First-principles data

Within HSE06, triclinic Cu$_{12}$Cd$_{6}$Sn$_{5}$MoTe$_{18}$Se$_{5}$Br (No. 1) is found to have a calculated band gap of 0.45 eV.

triclinic Zn$_{3}$AsTe$_{2}$ (No. 1) was studied in r²SCAN+rVV10, where its volume equals 25.1 Å³ per atom.

Na7Li (P4/nmm) was studied in r²SCAN, where its density equals 0.98 g/cm³, its energy above competing phases equals 6 meV/atom, its cohesive energy equals 1.13 eV/atom and its states at Fermi level equals 0.44 per eV per atom.

a cubic Li$_{3}$MnAu$_{4}$Sn$_{4}$(1 1 1) slab (No. 215) (slab: large) was studied in RPBE, where its adsorption energy of H by RPBE equals 0.11 eV, its adsorption energy of CO by RPBE equals -0.42 eV and its adsorption energy of H less that of CO by RPBE equals 0.53 eV.

CaY2Te4 (R-3m) was studied in DD-r²SCANH with spin-orbit coupling, where its excess of the least direct gap over the band gap by DD-r2SCANH equals 0.77 eV.

The (10-10) surface of KNbTe2 (P31m) was studied in r²SCAN+rVV10, where its ionization potential equals 3.63 eV.

Within r²SCAN+rVV10, monoclinic NaGeSiN$_{3}$ (No. 9) is found to have a formation energy of -0.69 eV per atom.

orthorhombic Cd$_{3}$AsTe$_{2}$ (No. 36) was studied in r²SCAN+rVV10, where its net magnetic moment equals 0.00 μB per atom.